Computed values

With rev-vdW-DF2, we obtain for CH2C on the (110) surface of tungsten (remark: this method missed its lab check) a ΔE_f [CH4(g)/H2(g) reference] of 1.09 eV.

With ωB97M-V with measured sublimation enthalpies and rev-vdW-DF2's formation energy of the solid, we obtain for the reaction 13 Al(CH3CH(CH2)CH3)3(g) + 3 TiCl4(g) → Ti3Al(s) + 12 Al(CH3CH(CH2)CH3)2Cl(g) + 15/2 CH3CH(CH3)CH3(g) + 15/2 CH3C(CH2)CH3(g) (remark: this method missed its lab check) a ΔH_r at 298 K of -4.10 eV.

With DD-r2SCAN, we obtain for an interstitial Al atom in c-silicon (net spin 1 μB at charge +2 and 0 μB at charge +1) (remark: such values missed their lab check) a free-to-bound emission linewidth at 0 K (electron capture in charge state +2) of 0.04 eV and a full width at half maximum of the emission band at 0 K for hole capture at charge +1 of 0.04 eV.

With r2SCAN+rVV10, we obtain for the etch step *Hf + *OH + HF(g) + H2O(g) → *Hf-F + H2O(g) + H2O(g) (HF turning OH into H2O, with H2O as the proton's relay) on hydroxylated monoclinic HfO2 (001) slab, 7.6 bridging OH per nm² (1.06 nm² cell) a ZPE correction to E_a (from the adsorbed state) of -0.03 eV, a ZPE(TS) − ZPE(separated reactants) of 0.14 eV, a zero-point-energy correction to the reactant co-adsorption energy before reaction of 0.17 eV and a reaction ZPE change, ΔZPE_rxn (separated products minus separated reactants) of 0.00 eV.

Calculations on molybdenum-doped SnO2 (space group P42/mnm) with 4.17% of the tin substituted (1.1×10²¹ dopant atoms/cm³) (periodic array of neutral dopants, at the undoped r2SCAN lattice, no spin-orbit coupling) with HSE06 on r2SCAN geometries (remark: not checked against measurements) yield a theoretical mean energy of the lowest majority-spin Mo d level in the gap (above the valence band edge) of 1.34 eV, a theoretical bottom of the lowest majority-spin Mo d level in the gap (above the valence band edge) of 1.34 eV, a theoretical top of the lowest majority-spin Mo d level in the gap (above the valence band edge) of 1.35 eV, a filling of the lowest majority-spin Mo d level in the gap of 100 % and a share on Mo of the lowest majority-spin Mo d level in the gap of 75 %.

Calculations on a Hf-on-Al substitution in wurtzite aluminum nitride in P63mc (in its lowest form at each charge) with HSE06 hybrid DFT (remark: not checked against measurements) yield a lowest principal elastic dipole moment at charge 0 (positive sign: defect expands the lattice) of 11.1 eV, an intermediate principal elastic dipole component, charge 0 (sign convention: positive = expansive) of 12.8 eV and an elastic dipole tensor, max. principal value (q = 0, > 0 for expansion) of 14.2 eV.

Calculations on H2O* + Cl* → HCl* + OH* on RhAl(110) (Al/Rh termination) with harmonic transition-state theory on optB88-vdW//rev-vdW-DF2 (remark: the same calculation in rev-vdW-DF2 missed its lab check on barriers) yield a base-10 logarithm of the per-site forward rate constant in s⁻¹ at 200 °C and unit coverages of 4.4, a base-10 logarithm of the per-site forward rate constant in s⁻¹ at 300 °C and unit coverages of 6.1, a base-10 logarithm of the per-site forward rate constant in s⁻¹ at 400 °C and unit coverages of 7.2 and a 300 °C reverse rate constant per site at unit coverages, log10(k/s⁻¹) of 11.4.

Calculations on the reaction IrCl(CO)3(g) + 1/2 H2(g) → Ir(s) + 3 CO(g) + HCl(g) with r2SCAN+rVV10//rev-vdW-DF2 (remark: this method missed its lab check, putting depositions too far uphill) yield a reaction energy (electronic) of 2.02 eV, a Δ_rG at 200 °C, p_i = 1 bar for every gas of 0.24 eV, a Δ_rG at 300 °C, p_i = 1 bar for every gas of -0.10 eV and a Δ_rG at 400 °C, p_i = 1 bar for every gas of -0.43 eV.

With r2SCAN with semicore states, we obtain for a Ga atom (bonded to 5 O at 1.92 to 2.06 Å) in Ga2O3 in the amorphous phase (defect-free, quenched sample 2) (remark: such values missed their lab check; a learned potential made the glass; the sign means little, as η is near 1) a ⁷¹Ga quadrupole coupling constant (C_Q) of 13.3 MHz.

Calculations on the gas-phase reaction AlMe2(OiPr) + NH3 → AlMe(NH2)(OiPr) + CH4 with transition-state theory on ωB97M(2)//PBE0-D3(BJ) (remark: not checked against measurements; the barrier from the reactants' complex may be much higher) yield a log10 of the effective first-order rate constant in s⁻¹ for 100 Pa of coreactant at 200 °C of -1.8, a log10 of the effective first-order rate constant in s⁻¹ for 100 Pa of coreactant at 300 °C of -1.1 and a log10 of the effective first-order rate constant in s⁻¹ for 100 Pa of coreactant at 400 °C of -0.5.

With ωB97M-V//ωB97X-D3(BJ), we obtain for Al(C2H5)3 + N2H4 → Al(NH2NH)(C2H5)2 + C2H6 (gas-phase protonolysis) a heat of reaction ΔH at 298 K of -113.0 kJ/mol, a Gibbs free energy change for the reaction at 100 °C and 1 bar of -105.9 kJ/mol, a Gibbs free energy change for the reaction at 200 °C and 1 bar of -104.7 kJ/mol, a Gibbs free energy change for the reaction at 300 °C and 1 bar of -103.7 kJ/mol and a Gibbs free energy change for the reaction at 400 °C and 1 bar of -102.7 kJ/mol.

Calculations on an O atom (bonded to 2 Ga and 1 Zn; 2.46 Å from the defect) at interstitial H (charge -1; as H on metal; nearest metals Ga at 1.7 Å, Ga at 2.0 Å, Ga at 2.5 Å, Zn at 2.9 Å and Ga at 3.1 Å) in amorphous gallium-zinc oxide (5:1 Ga:Zn) with LAK on r2SCAN geometries (remark: such values missed their lab check; a learned potential made the glass; usually not the lowest form at this charge) yield a ¹⁷O quadrupole coupling constant (C_Q) of 5.54 MHz.

With r2SCAN+rVV10 with HSE06 band edges, we obtain for a Ca-on-W substitution in 2H-tungsten disulfide in P63/mmc (with the pure elements as reservoirs) (remark: not checked against measurements) a formation energy ΔE_f with the Fermi level at the center of the bandgap of 2.07 eV and a stable charge state q at midgap E_F of -1 e.

Calculations on an O atom (bonded to 2 Ga and 1 Zn at 1.81 to 1.93 Å) in amorphous InGaZnO4 (cooled at 270 K/ps) (defect-free, quenched sample 8) with LAK on r2SCAN geometries (remark: such values missed their lab check; a learned potential made the glass) yield a ¹⁷O quadrupole coupling constant (C_Q) of 5.31 MHz.

Calculations on an O atom (bonded to 2 Ga and 1 Zn; to 1 In, 2 Ga and 1 Zn without the defect; 3.60 Å from the defect) at interstitial H (charge +1; as a hydroxyl; nearest metals Ga at 2.3 Å, Zn at 2.5 Å, In at 2.6 Å, In at 2.9 Å and Ga at 2.9 Å) in amorphous indium gallium zinc oxide with an atomic ratio of In:Ga:Zn = 1:3:6 with r2SCAN meta-GGA (remark: such values missed their lab check; a learned potential made the glass) yield a ¹⁷O quadrupole coupling constant (C_Q) of 4.46 MHz and an asymmetry parameter η of the electric field gradient tensor of 0.11.

With HSE06 hybrid DFT, we obtain for V_O defect in the interface region of a-HfO2 on a-InGaZn4O7 (6.6 Å into the amorphous InGaZn4O7 from interface 2, total charge 0, reaction: the O vacancy + H2 → 2 H on its cations) (remark: one path at one site in one model; not checked against measurements) a formation energy of the initial state from the neutral site and gas-phase H2 of 0.96 eV, an apparent activation energy relative to the separated neutral site and gas-phase H2 of 1.81 eV and an E_FS − E(site⁰) − E(H2, gas) of 0.40 eV.